Formula & Symmetry & Theory & Result \\
\hline
CaIrPtAl2 & P4/nmm & DFT-r2SCAN & unscreened Drude plasma energy 4.59 eV; smallest principal value of unscreened ħω_p 3.37 eV; lowest plasmon energy 14.84 eV; LSPR quality factor −ε′/ε″ (λ = 633 nm) 0.31; solar absorptance of an opaque sample 38 %; visible light transmittance of a 10 nm film 24 % \\
Ga$_2$Pd$_4$HfSc & P$\bar{6}$m2, no. 187 & DFT-r2SCAN & unscreened Drude plasma energy 4.71 eV; smallest principal value of unscreened ħω_p 3.24 eV; lowest plasmon energy 13.01 eV; solar absorptance of an opaque sample 44 %; visible light transmittance of a 10 nm film 44 %; bandwidth of hyperbolic dispersion 0.00 eV \\
Ag$_2$Y$_3$Ca & Pmc2$_1$, no. 26 & DFT-r2SCAN & unscreened Drude plasma energy 2.01 eV; smallest principal value of unscreened ħω_p 1.47 eV; lowest plasmon energy 11.13 eV; LSPR quality factor −ε′/ε″ (λ = 633 nm) 0.26; solar absorptance of an opaque sample 45 %; visible light transmittance of a 10 nm film 35 % \\
Ga$_3$La$_4$ & R$\bar{3}$, no. 148 & DFT-r2SCAN & unscreened Drude plasma energy 1.98 eV; lowest plasmon energy 12.22 eV; LSPR quality factor −ε′/ε″ (λ = 633 nm) 0.20; solar absorptance of an opaque sample 38 %; visible light transmittance of a 10 nm film 20 %; bandwidth of hyperbolic dispersion 0.00 eV \\
Mo$_4$TiHf & F$\bar{4}$3m, no. 216 & DFT-r2SCAN & unscreened Drude plasma energy 5.03 eV; lowest plasmon energy 10.79 eV; solar absorptance of an opaque sample 36 %; visible light transmittance of a 10 nm film 11 %; average interband ε₂ between 800 and 2500 nm 39 \\
LaAu2InAl & P4/nmm & DFT-r2SCAN & unscreened Drude plasma energy 5.07 eV; smallest principal value of unscreened ħω_p 4.46 eV; lowest plasmon energy 11.33 eV; LSPR quality factor −ε′/ε″ (λ = 633 nm) 0.35; solar absorptance of an opaque sample 39 %; visible light transmittance of a 10 nm film 34 % \\
Pt$_3$RhMo & Cm, no. 8 & DFT-r2SCAN & unscreened Drude plasma energy 3.06 eV; smallest principal value of unscreened ħω_p 2.68 eV; LSPR quality factor −ε′/ε″ (λ = 633 nm) 0.12; solar absorptance of an opaque sample 30 %; visible light transmittance of a 10 nm film 8 %; bandwidth of hyperbolic dispersion 0.00 eV \\
Sr3In8 & Immm & DFT-r2SCAN & unscreened Drude plasma energy 3.79 eV; smallest principal value of unscreened ħω_p 1.68 eV; lowest plasmon energy 10.62 eV; LSPR quality factor −ε′/ε″ (λ = 633 nm) 0.13; solar absorptance of an opaque sample 42 %; visible light transmittance of a 10 nm film 21 % \\
Mg2Rh5GeP2 & P4/mbm & DFT-r2SCAN & unscreened Drude plasma energy 4.40 eV; smallest principal value of unscreened ħω_p 2.93 eV; lowest plasmon energy 19.90 eV; LSPR quality factor −ε′/ε″ (λ = 633 nm) 0.05; solar absorptance of an opaque sample 44 %; visible light transmittance of a 10 nm film 31 % \\
CuPdTi$_2$ & I4/mmm, no. 139 & DFT-r2SCAN & unscreened Drude plasma energy 5.17 eV; smallest principal value of unscreened ħω_p 5.10 eV; lowest plasmon energy 12.79 eV; LSPR quality factor −ε′/ε″ (λ = 633 nm) 0.41; solar absorptance of an opaque sample 37 %; visible light transmittance of a 10 nm film 33 % \\
La$_4$Ca$_2$Sb$_3$O$_2$ & I4/mmm, no. 139 & r2SCAN+rVV10 & unscreened Drude plasma energy 2.47 eV; smallest principal value of unscreened ħω_p 0.33 eV; lowest plasmon energy 12.97 eV; solar absorptance of an opaque sample 64 %; visible light transmittance of a 10 nm film 56 %; bandwidth of hyperbolic dispersion 0.06 eV \\
Al$_2$Au$_2$Zr & P4/nmm, no. 129 & DFT-r2SCAN & unscreened Drude plasma energy 4.42 eV; smallest principal value of unscreened ħω_p 3.87 eV; lowest plasmon energy 12.72 eV; solar absorptance of an opaque sample 45 %; visible light transmittance of a 10 nm film 26 %; bandwidth of hyperbolic dispersion 0.00 eV \\
Ag$_6$ScY$_2$ & C2/m, no. 12 & DFT-r2SCAN & unscreened Drude plasma energy 3.18 eV; smallest principal value of unscreened ħω_p 2.95 eV; lowest plasmon energy 10.56 eV; LSPR quality factor −ε′/ε″ (λ = 633 nm) 0.26; solar absorptance of an opaque sample 44 %; visible light transmittance of a 10 nm film 38 % \\
Bi$_2$InCa$_2$ & P6$_3$/mmc, no. 194 & r2SCAN+rVV10 & unscreened Drude plasma energy 3.75 eV; smallest principal value of unscreened ħω_p 3.46 eV; lowest plasmon energy 12.19 eV; LSPR quality factor −ε′/ε″ (λ = 633 nm) 0.11; solar absorptance of an opaque sample 50 %; visible light transmittance of a 10 nm film 32 % \\
Bi$_2$HfBa & R$\bar{3}$m, no. 166 & r2SCAN+rVV10 & unscreened Drude plasma energy 2.18 eV; smallest principal value of unscreened ħω_p 1.92 eV; lowest plasmon energy 10.56 eV; solar absorptance of an opaque sample 56 %; visible light transmittance of a 10 nm film 39 %; bandwidth of hyperbolic dispersion 0.00 eV \\
Y$_8$C$_3$NSe$_3$ & R$\bar{3}$m, no. 166 & DFT-r2SCAN & unscreened Drude plasma energy 2.42 eV; smallest principal value of unscreened ħω_p 2.00 eV; lowest plasmon energy 13.34 eV; solar absorptance of an opaque sample 69 %; visible light transmittance of a 10 nm film 48 %; bandwidth of hyperbolic dispersion 0.00 eV \\
Ni$_2$MgLa$_2$ & Cmmm, no. 65 & DFT-r2SCAN & unscreened Drude plasma energy 3.66 eV; smallest principal value of unscreened ħω_p 2.98 eV; lowest plasmon energy 11.01 eV; LSPR quality factor −ε′/ε″ (λ = 633 nm) 0.32; solar absorptance of an opaque sample 39 %; visible light transmittance of a 10 nm film 27 % \\
Al$_3$Hf$_2$ & Fdd2, no. 43 & DFT-r2SCAN & unscreened Drude plasma energy 3.43 eV; smallest principal value of unscreened ħω_p 2.80 eV; lowest plasmon energy 17.15 eV; solar absorptance of an opaque sample 46 %; visible light transmittance of a 10 nm film 22 %; bandwidth of hyperbolic dispersion 0.00 eV \\
RhNiMnMg & F$\bar{4}$3m, no. 216 & DFT-r2SCAN & unscreened Drude plasma energy 4.91 eV; lowest plasmon energy 13.47 eV; LSPR quality factor −ε′/ε″ (λ = 633 nm) 0.25; solar absorptance of an opaque sample 42 %; visible light transmittance of a 10 nm film 29 %; average interband ε₂ between 800 and 2500 nm 28 \\
RuNi$_2$Sc$_3$ & P4/mmm, no. 123 & DFT-r2SCAN & unscreened Drude plasma energy 4.60 eV; lowest plasmon energy 12.64 eV; LSPR quality factor −ε′/ε″ (λ = 633 nm) 0.18; solar absorptance of an opaque sample 42 %; visible light transmittance of a 10 nm film 41 %; bandwidth of hyperbolic dispersion 0.00 eV \\
Ru$_4$Y$_2$Ge$_3$P & P4mm, no. 99 & DFT-r2SCAN & unscreened Drude plasma energy 4.32 eV; smallest principal value of unscreened ħω_p 3.77 eV; lowest plasmon energy 19.08 eV; solar absorptance of an opaque sample 50 %; visible light transmittance of a 10 nm film 29 %; bandwidth of hyperbolic dispersion 0.00 eV \\
Ga$_3$Au$_4$MgLa$_2$ & P$\bar{4}$m2, no. 115 & DFT-r2SCAN & unscreened Drude plasma energy 4.18 eV; smallest principal value of unscreened ħω_p 3.26 eV; lowest plasmon energy 11.28 eV; LSPR quality factor −ε′/ε″ (λ = 633 nm) 0.28; solar absorptance of an opaque sample 38 %; visible light transmittance of a 10 nm film 32 % \\
Al$_3$CuPd$_2$ & P$\bar{3}$m1, no. 164 & DFT-r2SCAN & unscreened Drude plasma energy 6.92 eV; smallest principal value of unscreened ħω_p 5.90 eV; lowest plasmon energy 17.80 eV; LSPR quality factor −ε′/ε″ (λ = 633 nm) 0.15; solar absorptance of an opaque sample 33 %; visible light transmittance of a 10 nm film 36 % \\
Al$_3$Pd$_2$Sc$_3$Si & P$\bar{6}$2m, no. 189 & DFT-r2SCAN & unscreened Drude plasma energy 3.20 eV; smallest principal value of unscreened ħω_p 2.68 eV; lowest plasmon energy 13.83 eV; LSPR quality factor −ε′/ε″ (λ = 633 nm) 0.17; solar absorptance of an opaque sample 40 %; visible light transmittance of a 10 nm film 24 % \\